First-principles data

Q: What does r2SCAN give for a Zn atom (bonded to 4 O; 2.48 Å from the defect) at interstitial H (charge -1; as a hydroxyl; nearest metals Zn at 2.5 Å, In at 2.9 Å, Ga at 3.3 Å, Ga at 3.4 Å and Zn at 3.6 Å) in a-InGaZnO4 (low density, 4.75 g/cc) (remark: not checked against measurements; a learned potential made the glass; it may ionize in a larger cell; metals trap two of the electrons, and in HSE06 such forms are almost never as stable as charge +1; without the cell's charged background, about 0.2 eV higher per unit of positive charge; with the core hole its sign may differ)?
A: The initial-state contribution to the Zn 1s binding energy shift from the average over Zn atoms in the defect-free film is -0.47 eV and the Zn 1s binding energy shift without final-state effects, relative to the same atom in the absence of the defect is -0.34 eV.